According to HISS, ZnAl2SnN4 (I-4) has a volume of 11.6 Å³ per atom.

According to MACE-MPA-0 (machine-learned potential), SrCd3O4 (No. 221) has a volume of 14.6 Å³ per atom.